Q: What does PBE0-D3(BJ)/SMD//B3LYP-D4 give for the aqueous cleavage of the Zn-O bond of Zn(OH)(H2O)2-OZn(OH)(H2O)2 (a cluster model of an oxide of In, Ga, Zn or Sn, such as IGZO or ITO) by oxalic acid (explicit solvation by 3 further H2O, 1 mol dm⁻³ etchant, mechanism in which the metal first coordinates the new ligand) (remark: this method missed its lab check; the metal has fewer neighbors than in many solids, so may react far more easily than its film; the metal may hold too few waters; ωB97M-V's barriers on metals are below measured ones; forms with a further bridge, which can be much lower, were left out)?
A: The ΔG‡ at 25 °C (maximum rise in G from the reactants or any prior minimum) is 20.2 kJ/mol and the log10 of the Eyring rate constant per bond (s⁻¹) at 25 °C and 1 M etchant is 9.3.